Cs2Li3InS4 (I-42d) by DFT (r2SCAN) → crystallographic density D_x 3.50 g/cc, signed distance to the hull of all other phases (positive above) -34 meV atom⁻¹, crystal binding energy relative to isolated atoms 3.44 eV/atom